Calculated properties

## In-Ga-Zn oxide (amorphous, 2:2:1 metal atomic ratio), O atom (neighbours Ga at 1.82 Å (which has 4 O), Zn at 2.04 Å (5 O), In at 2.20 Å (6 O)), sample 1, generated by quenching, no defect introduced
r2SCAN results
remark: not checked against measurements; a learned potential made the glass
initial-state O 1s core-level binding energy shift relative to the O average in the defect-free film: 0.28 eV

## Cr-doped polar orthorhombic Hf₀.₅Zr₀.₅O₂ (Pca2₁) with Cr on 6.25% of cation sites and charge-compensating vacancies on 1.56% of O sites, zero external stress, one special quasi-random Hf₁₅Zr₁₅Cr₂O₆₃ cell, domain-wall-free switching with interchange of the spacer and polar layers
PBEsol results
remark: not checked against measurements; another path to the same state is lower
ferroelectric switching barrier: 88.6 meV per formula unit

## adsorbed atomic Mo on the Al-terminated surface of (100)-oriented C2/m Al₈Mo₃, ideally cut from the bulk at the most stable terminating plane, unit-cell β of 101°
PBEsol results
remark: the same calculation in r2SCAN missed its lab check on pure metals' adatoms; its lowest form is Mo on Al's site plus Al adatom; uses lower magnetic states in which it wasn't relaxed
migration barrier parallel to [0-10]: 1.73 eV
activation energy for diffusion along [0-10] (formation + migration), stoichiometric crystal at 300 °C: 2.97 eV
ETS − E(lowest metastable state) on the migration path along [0-10]: 1.40 eV

## wurtzite GaN (P63mc), Pt on Ga's site, net spin 2 μB at charge +1 and 3 μB at charge 0
HISS results
remark: such values missed their lab check
luminescence band width at 0 K for capture of an electron by the defect with charge +1: 0.44 eV
0 K emission peak width (FWHM) for capture of a VBM hole by the 0 charge state: 0.40 eV

## H-covered 4H-SiC(000-1), reaction H* + H* → H2(g) (recombinative desorption) at two neighbouring top atoms (C-H and C-H), 0.98 nm² cell
HSE06-D3(BJ)//r2SCAN+rVV10 results
remark: not checked against measurements; its electronic state is in doubt
pre-desorption reaction energy (to adsorbed products): 4.31 eV
desorption energy E_des (gaseous product): 0.09 eV

## electron-impact fragmentation of HfO(OH)₂ gas into the cation Hf(OH)₂⁺ and the atomic anion O⁻
ωB97M-V//ωB97X-D3(BJ) results
remark: not checked against measurements
0 K thermochemical threshold energy: 11.97 eV

## inward hopping of O at the Al termination of Al₃Ti(110), from the most stable adsorbed state of O to its most stable absorbed state at depth ≤ 2.15 Å, at 1.4 atoms/nm²
RPBE + harmonic transition-state theory on rescaled rev-vdW-DF2 geometries and vibrations results
remark: not checked against measurements
decadic logarithm of the 200 °C rate coefficient in s⁻¹: -7.0
decadic logarithm of the 300 °C rate coefficient in s⁻¹: -3.5
decadic logarithm of the 400 °C rate coefficient in s⁻¹: -1.1

## pentatitanium trisilicide (Ti₅Si₃) (P6₃/mcm), Sn substitutional on Si (SnSi), chemical potentials bounded by the elemental phases or spontaneous vacancy formation, competing compounds not considered
RPBE on r2SCAN geometries results
remark: not checked against measurements
E_sol(Sn), Ti-rich, μ_Sn = E_bulk(Sn): -0.50 eV
E_sol(Sn), Si-rich, μ_Sn = E_bulk(Sn): 1.50 eV

## amorphous TiO₂ with 4.1 OH/nm², reaction Hacac → acac* + H* (by O-H scission; Hacac = acetylacetone (enol)), 1.46 nm² surface unit cell
ωB97M-V//r2SCAN+rVV10 results
remark: not checked against measurements; one patch of a glass that a learned potential made
ΔEr for forming the adsorbed products from the non-interacting reactants: -1.33 eV

## In₂O₃(111) (bixbyite, Ia-3, fluorinated surface, 3.4 F/nm²), reaction In* + 3 F* → In vacancy + InF3(g) at a top In atom (originally bonded to 3 O and 3 F), surface unit cell of 1.78 nm²
RPBE//r2SCAN+rVV10 results
remark: not checked against measurements
etch product desorption energy: 3.88 eV

## the aqueous cleavage of the Si-Ge bond of Si(GeH3)2(OH)-GeH3 (a cluster model of SiGe) by HF2⁻, 3 further explicit waters, etchant at 1 mol/L, associative path
LC-ωPBE-D3(BJ)/SMD//B3LYP-D4 results
remark: this method missed its lab check; in ωB97M-V/SMD it lies below a neighboring minimum, so is no barrier from that side
Gibbs free energy change at 25 °C from the isolated reactants to the third transition state (transfer of hydrogen): 81.6 kJ mol⁻¹

## diamond cubic Si (Fd-3m), As on Si's site next to Pt on Si's site, charge 0, spin 1/2, about Cs symmetry, nucleus: Si with 1 Pt at 2.33 Å and 3 Si at 2.33 to 2.40 Å, 2.33 Å from the atom with the most spin, mean of 2 alike
r2SCAN on HSE06 geometries results
remark: the isotropic part lacks core polarization
isotropic hyperfine constant a(²⁹Si): -86.0 MHz
²⁹Si anisotropic hyperfine parameter b (with A∥ = a + 2b): -16.1 MHz

## gas-phase electron-impact dissociative ionization e + RuS₂ → RuS⁺ + S + 2e
CCSD(T)//ωB97X-D3(BJ) results
remark: not checked against measurements; a large triples correction; a ground state's spin is unsure
0 K thermochemical threshold energy: 12.13 eV

## amorphous SiO₂ with 4.1 OH/nm², benzenethiol adsorbed, 1.45 nm² surface unit cell
r2SCAN+rVV10 results
remark: one patch of a glass that a learned potential made; the slab has a lower form
shortest distance from the molecule's S to the surface's H: 2.16 Å
shortest distance from the molecule's H to the surface's O: 2.23 Å
Bader net charge of the adsorbate: 0.08 e

## the reaction Mo((CH3)3CN)2(N(CH3)2)(NH)* → Mo((CH3)3CN)2(N(CH3)2)N* + H* on Mo/N-terminated β-Mo2N(001)
r2SCAN+rVV10//rev-vdW-DF2 results
remark: the same calculation in rev-vdW-DF2 missed its lab check; the program warned about an electronic state
activation energy (Ea) relative to the adsorbed reactant state: 1.28 eV

## bixbyite yttrium oxide, vacancy–vacancy defect pair (VO–VO), most favourable atomic arrangement for each defect charge
DD-r2SCAN results
remark: a doubtful electronic state; not checked against measurements
charge-state transition level (0/-) referenced to the VBM: 5.98 eV
pressure coefficient of the (0/-1) transition level relative to the valence band maximum: 13 meV/GPa
pressure coefficient of the depth of the (0/-1) charge transition level below the conduction band edge: 16 meV/GPa